Calculated properties

compound & system & functional & remark & force on the projectile [eV/Å] & distance from the projectile to the nearest F atom [Å] & depth of the projectile (below the host's highest atom, negative above it) [Å] & kinetic energy of the projectile [eV] \\
\hline
silicon (100) (clean p(2×2) buckled-dimer starting surface, added fluorine coverage 13.5 nm⁻²) & one impact of a neutral 25 eV He atom, perpendicular incidence, path 0.72 Å from F lying 1.0 Å above the top and 1.81 Å from Si lying 0.2 Å below the top, slab temperature 0 K, at the time of largest force on the projectile & r2SCAN molecular dynamics & one trajectory, not a mean & 43.0 & 0.96 & 0.34 & 4.82 \\